Simulation summary

Task: estimate the DFT (r2SCAN) result for VZnGa (P63/mmc).
Answer: formation energy -0.11 eV/atom